{"formula": "wurtzite GaN", "case": "Sc_Ga-V_N, charge -1, spin 1, about Cs symmetry, nucleus: Ga with 4 N at 1.92 to 1.95 Å, 5.42 Å from the atom with the most spin, mean of 2 alike", "xc": "PBEsol on HSE06 geometries", "remark": "the ground state is unsure; the isotropic part lacks core polarization", "Fermi contact term for ⁶⁹Ga [MHz]": 44.7, "axial hyperfine coupling constant b of ⁶⁹Ga (with A∥ = a + 2b) [MHz]": 2.00}